Computed values

Ni₃CoGe₂ in P4mm, No. 99 by GGA-PBEsol => volume 11.8 Å³/atom
InPd₅Hf₄ in P4/mmm, No. 123 by r²SCAN+SOC => volume 18.1 Å³/atom
CuMnZr₂ in P4/mmm, No. 123, ordering with P4/mmm symmetry, 33% of pairs unlike by WC => density of states within about 0.4 eV of the Fermi level 0.922 states/eV per atom
SnRe₃S₄Te₄ in R3m, No. 160 by LDA => calculated band gap 0.00 eV
Ti5Ir3 in Im-3m by GGA-PBEsol => bulk modulus 214 GPa
MgTi3Ru4 in R-3m by AM05 => density of states within about 0.2 eV of the Fermi level 0.693 states/eV per atom
TiAu6Sn in C2/m, +1.5% biaxial strain in the (001) plane by GGA-PBEsol => calculated band gap 0.00 eV
C₅H₃At₂N in Fmm2, No. 42 by r²SCAN+rVV10 => formation energy 0.09 eV/atom
ZnAl2SnN4 in P1 by HSE => volume 11.8 Å³/atom
PbAlTa₄ in I422, No. 97 by HSE => density of states within about 0.2 eV of the Fermi level 0.509 states/eV per atom
NaKRbAs in P6₃mc, No. 186 by HSE => calculated band gap 0.70 eV
C₁₀H₈P₃O₆V in C2, No. 5 by r²SCAN+D3(BJ)-ATM => formation energy -0.38 eV/atom
AuNi₃ in P6₃/mmc, No. 194 by HSEsol => density of states within about 0.2 eV of the Fermi level 0.280 states/eV per atom, spin polarisation near the Fermi level -12.24 %, largest spin moment on one atom 0.985 μB
Cd₂ZnBe₂SSe₄ in Cc, No. 9, ordering with P1 symmetry, 58% of pairs unlike by GGA-PBEsol => volume 21.4 Å³/atom
C₇H₅Br₂NO₂ in P1̄, No. 2, under an applied pressure of 1 GPa by rVV10 (remark: doubtful) => mean electron effective mass 5.47 m_e
NiCoHf₂Si₂Ge₂ in Pm, No. 6, ordering with Pm symmetry, 75% of pairs unlike by GGA-PBEsol => density of states within about 0.4 eV of the Fermi level 0.409 states/eV per atom
BiZnCaSb in I4/mmm, No. 139, at the lattice parameters of SrZnBiSb by r²SCAN => mean distance to the nearest neighbour 3.071 Å, mean distance from the Ca site to its 12 nearest neighbours 3.587 Å
Mo₂Ta₂Nb₃ in R3̄m, No. 166 by GGA-PBEsol => density of states within about 0.2 eV of the Fermi level 0.946 states/eV per atom, shear modulus (Hill average) 55.35 GPa, Young's modulus (Hill average) 152.9 GPa, elastic constant C11 276.0 GPa, elastic constant C12 187.8 GPa, elastic constant C13 174.4 GPa
ordered Hg₀.₇₅Zn₀.₂₅S₀.₅Se₀.₅ in P3m1, No. 156 by GGA-PBEsol => calculated band gap 0.00 eV
NbCaS₃ in Pm3̄m, No. 221 by rMS-RPBEl => volume 22.5 Å³/atom
orthorhombic CaZrO3 in Pnma, +1.6% uniaxial strain along [010], other dimensions held by HSE => calculated smallest direct gap 5.586 eV, median energy of the optical transitions 9.822 eV
AgPSe in Pnma, No. 62, (001)-plane biaxial strain: +1.6%, cell clamped out of plane by r²SCAN => calculated band gap 0.00 eV
mu-Ni₆Nb₇, +1% strain applied along the [11̄00] axis by PET-OMAD-S (machine-learned potential) => energy relative to the unstrained cell 0.772 meV/atom, uniaxial stress, positive in tension 1.783 GPa
Fe₂MnSi in P4/mmm, No. 123, 120° spiral magnetic order by LDA => density of states within about 0.4 eV of the Fermi level 0.972 states/eV per atom, largest spin moment on one atom 2.349 μB, energy relative to the parallel start 94.21 meV per Mn atom
Bi₃Ba₄LiO₁₂ in Im3̄m, No. 229 by DD-r²SCANH => calculated band gap 2.53 eV
Sn₂ZrPb₃O₉ in Cm, No. 8 by GGA-PBEsol (remark: doubtful) => hole mass (harmonic mean over directions) 0.984 m_e
InBNP in C2/m, No. 12 by r²SCAN+rVV10 => formation energy -0.24 eV/atom
Sn₂CuO₃ in P4mm, No. 99, +1.5% strain applied along the [110] axis by r²SCAN+D3(BJ) => mean transverse strain -0.462 %
Mg2V3O8 in C2/m, +3% biaxial strain in the (001) plane, other dimensions held by HSE => largest spin moment on one atom 0.997 μB, energy relative to the unstrained cell 17.82 meV/atom, mean in-plane stress, positive in tension 8.954 GPa
Al₅CuRh₄ in P4/mmm, No. 123, (001)-plane biaxial strain: +2.4%, cell clamped out of plane by HSE => calculated band gap 0.00 eV
NbZr₂HfTe₈ in P2/m, No. 10 by r²SCAN+D3(BJ) => volume 29.6 Å³/atom
CuIr₂Hf in P4/mmm, No. 123 by r²SCAN => formation energy -0.68 eV/atom